First-principles data

Calculations on interstitial In near the a-SiO₂/a-InGaZnO₄ interface in structure model 2 (5.1 Å into the amorphous InGaZnO4 from interface 1, bonded to 5 O at charge +3) with TASK (remark: one site in one model; shallow levels aren't counted; includes a wider rearrangement of the stack; the defect moves or rebonds away from this site) yield a stable charge across the gap of amorphous InGaZnO4 of 3 e.
With r²SCAN, we obtain for Sn on Ga's site near the interface of amorphous Al2O3 on amorphous InGaZnO4 (2.5 Å into the amorphous InGaZnO4 from interface 2) (remark: one site in one model; shallow levels aren't counted) a stable charge across the gap of amorphous InGaZnO4 of 1 e.